- GaB12C2 in #166: DFT-PBEsol (remark: doubtful) mean distance from the Ga site to its 2 nearest neighbours 1.862 Å